Simulation summary

B2 magnesium monoxide, pressure: 12 GPa
functional: TPSS
reciprocal of the direction-averaged inverse hole effective mass: 1.097 m_e

rhombohedral Al₂O₆SrZr (R32)
functional: optB88-vdW
remark: doubtful
reciprocal of the direction-averaged inverse hole effective mass: 2.005 m_e